First-principles data

tetragonal RaFe2As2 (I4/mmm); r²SCAN; shear modulus of elasticity 36 GPa; Young's modulus E 91 GPa
hexagonal LaNb3S6 (P6_322); r2SCAN+rVV10; shear modulus of elasticity 50 GPa; Young's modulus E 126 GPa